Calculated properties

[r²SCAN + Boltzmann transport with a constant mean free path] Pd5Ba in #191, r2SCAN structure (remark: this method missed its lab check): apparent Hall density at T = 295 K based on the magnitude of the average RH = 3.65 ×10²² cm⁻³, μH/λ at 295 K (mean free path λ in nm) = 1.51 cm² V⁻¹ s⁻¹
[LAK + Boltzmann transport with a constant mean free path] WC-type tantalum mononitride, r2SCAN structure (remark: the same calculation in r2SCAN missed its lab check; its Fermi surface is small, so slight doping could change this greatly): apparent Hall density at T = 295 K based on the magnitude of the average RH = 0.0569 ×10²² cm⁻³, μH/λ at 295 K (mean free path λ in nm) = 3.74 cm² V⁻¹ s⁻¹
[r²SCAN + SOC + Boltzmann transport with a constant mean free path] Ga3Pt2 in #164, r2SCAN structure (remark: the same calculation in r2SCAN missed its lab check): apparent Hall density at T = 295 K based on the magnitude of the average RH = 1.29 ×10²² cm⁻³, μH/λ at 295 K (mean free path λ in nm) = 2.96 cm² V⁻¹ s⁻¹
[HSE06 + Boltzmann transport with a constant mean free path] Cu5Pd5B2 in #216, r2SCAN structure (remark: the same calculation in r2SCAN missed its lab check; may not be converged): apparent Hall density at T = 295 K based on the magnitude of the average RH = 1.05 ×10²² cm⁻³, μH/λ at 295 K (mean free path λ in nm) = 2.43 cm² V⁻¹ s⁻¹
[PBEsol + Boltzmann transport with a constant mean free path] L10 CuAu in P4/mmm, r2SCAN structure (remark: the same calculation in r2SCAN missed its lab check; the lattice has imaginary phonons at 295 K in one or more functionals): apparent Hall density at T = 295 K based on the magnitude of the average RH = 11.3 ×10²² cm⁻³, μH/λ at 295 K (mean free path λ in nm) = 0.687 cm² V⁻¹ s⁻¹
[HSE06 + Boltzmann transport with a constant mean free path] V3B2 in #127, r2SCAN structure (remark: the same calculation in r2SCAN missed its lab check): apparent Hall density at T = 295 K based on the magnitude of the average RH = 2.05 ×10²² cm⁻³, μH/λ at 295 K (mean free path λ in nm) = 2.00 cm² V⁻¹ s⁻¹
[PBEsol + Boltzmann transport with a constant mean free path] Rh2Ta in #62, r2SCAN structure, axes b < a < c (remark: the same calculation in r2SCAN missed its lab check): apparent Hall density at T = 295 K based on the magnitude of the average RH = 0.896 ×10²² cm⁻³, μH/λ at 295 K (mean free path λ in nm) = 3.00 cm² V⁻¹ s⁻¹
[LAK + Boltzmann transport with a constant mean free path] TaRuTe4 in Pmn21, r2SCAN structure, axes a < b < c (remark: the same calculation in r2SCAN missed its lab check; without dispersion, so weakly bound layers or chains may lie too far apart; so anisotropic that a polycrystal's value can lie far from the mean): apparent Hall density at T = 295 K based on the magnitude of the average RH = 0.393 ×10²² cm⁻³, μH/λ at 295 K (mean free path λ in nm) = 3.19 cm² V⁻¹ s⁻¹
[HSE06 + Boltzmann transport with a constant mean free path] LaPdCd2 in Cmcm, r2SCAN structure, axes a < c < b (remark: the same calculation in r2SCAN missed its lab check; so anisotropic that a polycrystal's value can lie far from the mean): apparent Hall density at T = 295 K based on the magnitude of the average RH = 1.86 ×10²² cm⁻³, μH/λ at 295 K (mean free path λ in nm) = 1.50 cm² V⁻¹ s⁻¹
[HSE06 + Boltzmann transport with a constant mean free path] Zr3Te in I-4, r2SCAN structure (remark: the same calculation in r2SCAN missed its lab check): apparent Hall density at T = 295 K based on the magnitude of the average RH = 1.89 ×10²² cm⁻³, μH/λ at 295 K (mean free path λ in nm) = 0.694 cm² V⁻¹ s⁻¹
[r²SCAN + SOC + Boltzmann transport with a constant mean free path] Rh2YSi in #194, r2SCAN structure (remark: the same calculation in r2SCAN missed its lab check; so anisotropic that a polycrystal's value can lie far from the mean): apparent Hall density at T = 295 K based on the magnitude of the average RH = 1.25 ×10²² cm⁻³, μH/λ at 295 K (mean free path λ in nm) = 1.86 cm² V⁻¹ s⁻¹
[r²SCAN + Boltzmann transport with a constant mean free path] AuMg3 in #185, r2SCAN structure (remark: this method missed its lab check; may not be converged; the bands' parts of the mean Hall coefficient nearly cancel, so unequal scattering could change even its sign): apparent Hall density at T = 295 K based on the magnitude of the average RH = 6.41 ×10²² cm⁻³, μH/λ at 295 K (mean free path λ in nm) = 0.597 cm² V⁻¹ s⁻¹
[HSE06 + Boltzmann transport with a constant mean free path] NiLaAsO in #129, r2SCAN structure (remark: the same calculation in r2SCAN missed its lab check; the mean Hall coefficient's sign depends on the scattering that is assumed; so anisotropic that a polycrystal's value can lie far from the mean; numerically unsure, as it hardly conducts in one direction): apparent Hall density at T = 295 K based on the magnitude of the average RH = 18.5 ×10²² cm⁻³
[PBEsol + Boltzmann transport with a constant mean free path] SrPt2As2 in P4/nmm, r2SCAN structure (remark: the same calculation in r2SCAN missed its lab check; so anisotropic that a polycrystal's value can lie far from the mean): apparent Hall density at T = 295 K based on the magnitude of the average RH = 2.41 ×10²² cm⁻³, μH/λ at 295 K (mean free path λ in nm) = 1.61 cm² V⁻¹ s⁻¹
[PBEsol + Boltzmann transport with a constant mean free path] AlTi2C MAX phase, r2SCAN structure (remark: the same calculation in r2SCAN missed its lab check; so anisotropic that a polycrystal's value can lie far from the mean): apparent Hall density at T = 295 K based on the magnitude of the average RH = 13.8 ×10²² cm⁻³, μH/λ at 295 K (mean free path λ in nm) = 0.268 cm² V⁻¹ s⁻¹
[r²SCAN + Boltzmann transport with a constant mean free path] Sn2PdLa in #63, r2SCAN structure, axes a < c < b (remark: this method missed its lab check; so anisotropic that a polycrystal's value can lie far from the mean): apparent Hall density at T = 295 K based on the magnitude of the average RH = 2.07 ×10²² cm⁻³, μH/λ at 295 K (mean free path λ in nm) = 1.57 cm² V⁻¹ s⁻¹
[r²SCAN + Boltzmann transport with a constant mean free path] Ti2Ni-type CoHf2, r2SCAN structure (remark: this method missed its lab check; the bands' parts of the mean Hall coefficient nearly cancel, so unequal scattering could change even its sign): apparent Hall density at T = 295 K based on the magnitude of the average RH = 3.54 ×10²² cm⁻³, μH/λ at 295 K (mean free path λ in nm) = 0.688 cm² V⁻¹ s⁻¹
[HSE06 + Boltzmann transport with a constant mean free path] Ta2Co in I4/mcm, r2SCAN structure (remark: the same calculation in r2SCAN missed its lab check): apparent Hall density at T = 295 K based on the magnitude of the average RH = 5.83 ×10²² cm⁻³, μH/λ at 295 K (mean free path λ in nm) = 0.837 cm² V⁻¹ s⁻¹
[PBEsol + Boltzmann transport with a constant mean free path] InAg2Mg in #225, r2SCAN structure (remark: the same calculation in r2SCAN missed its lab check; the lattice has imaginary phonons at 295 K in one or more functionals): apparent Hall density at T = 295 K based on the magnitude of the average RH = 2.77 ×10²² cm⁻³, μH/λ at 295 K (mean free path λ in nm) = 1.88 cm² V⁻¹ s⁻¹
[HSE06 + Boltzmann transport with a constant mean free path] monoclinic Nb6C5 in #12, r2SCAN structure, axes c < a < b (remark: the same calculation in r2SCAN missed its lab check): apparent Hall density at T = 295 K based on the magnitude of the average RH = 2.12 ×10²² cm⁻³, μH/λ at 295 K (mean free path λ in nm) = 1.77 cm² V⁻¹ s⁻¹
[PBEsol + Boltzmann transport with a constant mean free path] CdMo6Se8 in R-3, r2SCAN structure (remark: the same calculation in r2SCAN missed its lab check): apparent Hall density at T = 295 K based on the magnitude of the average RH = 1.05 ×10²² cm⁻³, μH/λ at 295 K (mean free path λ in nm) = 1.43 cm² V⁻¹ s⁻¹
[r²SCAN + SOC + Boltzmann transport with a constant mean free path] Ta5Ge3B in #193, r2SCAN structure (remark: the same calculation in r2SCAN missed its lab check): apparent Hall density at T = 295 K based on the magnitude of the average RH = 3.51 ×10²² cm⁻³, μH/λ at 295 K (mean free path λ in nm) = 0.961 cm² V⁻¹ s⁻¹
[HSE06 + Boltzmann transport with a constant mean free path] SnLu3C in #221, r2SCAN structure (remark: the same calculation in r2SCAN missed its lab check): apparent Hall density at T = 295 K based on the magnitude of the average RH = 0.916 ×10²² cm⁻³, μH/λ at 295 K (mean free path λ in nm) = 3.38 cm² V⁻¹ s⁻¹
[LAK + Boltzmann transport with a constant mean free path] Ga2PtLi in #225, r2SCAN structure (remark: the same calculation in r2SCAN missed its lab check): apparent Hall density at T = 295 K based on the magnitude of the average RH = 2.99 ×10²² cm⁻³, μH/λ at 295 K (mean free path λ in nm) = 2.04 cm² V⁻¹ s⁻¹
[PBEsol + Boltzmann transport with a constant mean free path] Ta2Be17 in R-3m, r2SCAN structure (remark: the same calculation in r2SCAN missed its lab check): apparent Hall density at T = 295 K based on the magnitude of the average RH = 2.11 ×10²² cm⁻³, μH/λ at 295 K (mean free path λ in nm) = 1.90 cm² V⁻¹ s⁻¹
[LAK + Boltzmann transport with a constant mean free path] Lu4PdGa12 in Im-3m, r2SCAN structure (remark: the same calculation in r2SCAN missed its lab check): apparent Hall density at T = 295 K based on the magnitude of the average RH = 2.46 ×10²² cm⁻³, μH/λ at 295 K (mean free path λ in nm) = 0.829 cm² V⁻¹ s⁻¹
[HSE06 + Boltzmann transport with a constant mean free path] AlPd2Sr2 in #43, r2SCAN structure, axes c < a < b (remark: the same calculation in r2SCAN missed its lab check; the mean Hall coefficient's sign depends on the scattering that is assumed): apparent Hall density at T = 295 K based on the magnitude of the average RH = 4.12 ×10²² cm⁻³, μH/λ at 295 K (mean free path λ in nm) = 0.474 cm² V⁻¹ s⁻¹
[HSE06 + Boltzmann transport with a constant mean free path] Hg2Na3 in #136, r2SCAN structure (remark: the same calculation in r2SCAN missed its lab check; so anisotropic that a polycrystal's value can lie far from the mean): apparent Hall density at T = 295 K based on the magnitude of the average RH = 1.31 ×10²² cm⁻³, μH/λ at 295 K (mean free path λ in nm) = 1.80 cm² V⁻¹ s⁻¹
[HSE06 + Boltzmann transport with a constant mean free path] Sn2GaNb5 in #140, r2SCAN structure (remark: the same calculation in r2SCAN missed its lab check): apparent Hall density at T = 295 K based on the magnitude of the average RH = 3.92 ×10²² cm⁻³, μH/λ at 295 K (mean free path λ in nm) = 0.708 cm² V⁻¹ s⁻¹
[HSE06 + Boltzmann transport with a constant mean free path] AlZr3N in #63, r2SCAN structure, axes a < c < b (remark: the same calculation in r2SCAN missed its lab check; so anisotropic that a polycrystal's value can lie far from the mean): apparent Hall density at T = 295 K based on the magnitude of the average RH = 1.20 ×10²² cm⁻³, μH/λ at 295 K (mean free path λ in nm) = 3.21 cm² V⁻¹ s⁻¹
[LAK + Boltzmann transport with a constant mean free path] Pd2LaSi2 in #139, r2SCAN structure (remark: the same calculation in r2SCAN missed its lab check): apparent Hall density at T = 295 K based on the magnitude of the average RH = 11.5 ×10²² cm⁻³, μH/λ at 295 K (mean free path λ in nm) = 0.442 cm² V⁻¹ s⁻¹
[LAK + Boltzmann transport with a constant mean free path] Zn5Rb2Sb4 in #63, r2SCAN structure, axes b < a < c (remark: the same calculation in r2SCAN missed its lab check; without dispersion, so weakly bound layers or chains may lie too far apart; its Fermi surface is small, so slight doping could change this greatly; it has a gap, or nearly one, in some functional, so may be no metal; so anisotropic that a polycrystal's value can lie far from the mean): apparent Hall density at T = 295 K based on the magnitude of the average RH = 0.00433 ×10²² cm⁻³, μH/λ at 295 K (mean free path λ in nm) = 10.2 cm² V⁻¹ s⁻¹